DFT results

Crystal & System & Method & Remark & Result \\
\hline
α-AlF3(01-12) at its sixfold site & ligand transfer F* + SiHCl(CH3)2 → H* + SiFCl(CH3)2, which hands H to a top Al atom (originally bonded to 6 F), 1.92 nm² cell & RPBE//r2SCAN+rVV10 & not checked against measurements & energy of adsorption before the reaction step (negative if bound) -0.05 eV; ΔE$_r$ from isolated reactants to desorbed products 0.44 eV; reaction energy before product desorption, relative to the separated reactants 0.06 eV; energy of the desorbed gaseous product relative to its adsorbed state 0.38 eV \\
AlN glass & one Ar atom, at one cell's bottleneck, in a ring of 6 Al and 6 N atoms, centred 1.68 Å from the nearest atom of the undisturbed glass, closest contact Ar to N 2.36 Å, at the transition state & r2SCAN+rVV10 & a learned potential made the glass; bonds of the glass change; a lower path may be missing & atoms-in-molecules (AIM) charge on argon -0.22 e; greatest distance moved by any atom of the glass 1.42 Å; host strain energy 2.84 eV; ΔE$_{strain}$ remaining in the host after gas removal 0.04 eV \\
reaction Zr(CH3CH(CH2)CH3)Cl3* → ZrCl3* + CH3CH(CH2)CH3* on D023-ZrAl3(110) & - & non-spin-polarized r2SCAN+rVV10//rev-vdW-DF2 in VASP & the same calculation in rev-vdW-DF2 missed its lab check; these minima needn't be the lowest & forward barrier height from the neighbouring reactant-side minimum to the transition state 0.616 eV; reverse activation barrier from the local minimum immediately after the transition state -0.011 eV \\
bilayer of a-ZrO$_2$ on top of a-Al$_2$O$_3$ & Zr atom (bonded to 6 O at 2.02 to 2.24 Å; 2.1 Å from the defect's centre; 0.8 Å into the amorphous ZrO2 from the interface) at an O vacancy (charge +2; 1.9 Å into the amorphous ZrO2 from the interface) in a stack & PBEsol ΔSCF on HSE06 geometries & atoms' shifts narrowly missed their lab check; one small model of the interface; includes a wider rearrangement of the stack; atoms move off their sites; the defect has rebonded away from its first site & Zr 3d XPS peak shift toward higher binding energy from the average position inside the amorphous ZrO$_2$ before the defect is introduced 0.63 eV; initial-state contribution to the Zr 3d core-level shift relative to the mean line position inside defect-free amorphous ZrO$_2$ 0.47 eV; Zr 3d final-state shift, referenced to the mean peak position in the interior of the pristine amorphous ZrO$_2$ 0.16 eV \\